DFT (r2SCAN) run on cubic magnesium polonide in F-43m finished: bulk elastic modulus = 32 GPa
MACE-MPA-0+D3(BJ) (machine-learned potential) run on rhombohedral Al4NP3 in R3m finished: bulk elastic modulus = 106 GPa
MACE-MPA-0+D3(BJ) (machine-learned potential) run on monoclinic Mo2S2SeTe in Cm finished: bulk elastic modulus = 54 GPa
MACE-MPA-0 (machine-learned potential) run on rhombohedral Fe2Co2Ni in R3m finished: bulk elastic modulus = 153 GPa
DFT-PBEsol run on Sr3Ga2O6 in I4/mmm finished: bulk elastic modulus = 122 GPa
r²SCAN+D3(BJ) run on monoclinic Ga2TeSe4 in C2/m finished: bulk elastic modulus = 22 GPa
rVV10 run on monoclinic NbPtS4 in P2/m finished: bulk elastic modulus = 42 GPa
MACE-MPA-0 (machine-learned potential) run on tetragonal BaCoNiP2 in I-4m2 finished: bulk elastic modulus = 85 GPa
DFT-PBEsol run on triclinic RbLiH2Br3Cl in P1 finished: bulk elastic modulus = 12 GPa
DFT (r2SCAN) run on triclinic InGaAsP in P1 finished: bulk elastic modulus = 64 GPa
DFT-PBEsol run on monoclinic Pd3Rh4PtAg4 in Cm finished: bulk elastic modulus = 197 GPa
DFT-PBEsol run on monoclinic Pt5Ge in C2/m finished: bulk elastic modulus = 251 GPa